Calculations on the (0001) surface plane of Pt2AuAg3 (P-3m1, No. 164) (14.1 Å film) with r²SCAN yield an E_vac − EF of 4.9 eV. With HSE, we obtain for the neutral rubidium vacancy in Rb2OsF6 (P-3m1, No. 164) (27-atom cell) a net spin magnetic moment per cell of 7 μB, a density of states within about 0.4 eV of the Fermi energy of 0.158 states/eV per atom and a spin polarisation of the electronic states near the Fermi level of -100 %. With HSE, we obtain for In3BiTe4 (I4/mmm, No. 139) a density of states within about 0.4 eV of the Fermi energy of 0.421 states/eV per atom. Calculations on Ta4NbMo3 (Pmmm, No. 47) with GGA-PBEsol yield a density of states within about 0.4 eV of the Fermi energy of 0.919 states/eV per atom. With rVV10, we obtain for the neutral selenium vacancy (site 3 of 8) in In6SSe8 (Cm, No. 8) (45-atom cell, from the pure elements) (remark: doubtful: the cells may differ in a second way, such as a distortion that only some of them made, so their differences needn't come from the stated change) a defect formation energy of 1.0 eV. With SevenNet-l3i5+D3(BJ) (machine-learned potential), we obtain for NaLi3C2O6 (P-3m1, No. 164) a volume of 11 Å^3/atom. Calculations on TiTa2Ge2 (P4/mbm) with GGA-PBEsol yield an elastic stiffness constant C33 of 301.7 GPa, an elastic stiffness constant C44 of 136.7 GPa, a Poisson's ratio (Hill) of 0.256, a speed of sound (longitudinal, polycrystalline) of 5.404 km/s, a vt (polycrystal) of 3.096 km/s and a ΘD (elastic) of 406.5 K. With rVV10, we obtain for platinum substituting for antimony (3-fold site) in stibnite antimony trisulfide (1 in 16) a substitutional energy of 1.0 eV. Calculations on MoFe4 (I4/m, No. 87) with GGA-PBEsol yield a B0 of 231 GPa. Calculations on a neutral O interstitial in RaHfS3 (Amm2) (30-atom cell, from the pure elements) with SCAN+rVV10 (remark: doubtful: it includes the strain energy of another functional's geometry) yield a defect formation energy of -1.3 eV. Calculations on Mo3Cu (Pm-3n, No. 223) with EAM (force field) yield a Poisson's ratio (Hill) of 0.292, a speed of sound (longitudinal, polycrystalline) of 5.881 km/s, a vt (polycrystal) of 3.190 km/s and a ΘD (elastic) of 425.1 K. With GGA-PBEsol, we obtain for N substituting for O (4-fold site) in Zr3SiO8 (I-42m) (1 in 32) a net spin magnetic moment per cell of 1 μB and a maximum local spin moment of 0.482 μB. With HSE, we obtain for bismuth substituting for lead (site 3 of 4) in Pb8S6SeTe (P2/m, No. 10) (1 in 16) (remark: doubtful: it includes the strain energy of another functional's geometry) a substitutional energy of 1.2 eV. Calculations on BaHfP2 (C2/m, No. 12) with TPSS yield a density of states within about 0.4 eV of the Fermi energy of 0.198 states/eV per atom. With r²SCAN, we obtain for the neutral zinc vacancy in TaPd6Zn (P4/mmm, No. 123) (32-atom cell) a density of states within about 0.4 eV of the Fermi energy of 0.589 states/eV per atom. Calculations on HfTiAs (I4/mmm, No. 139) with GGA-PBEsol yield a B0 of 155 GPa.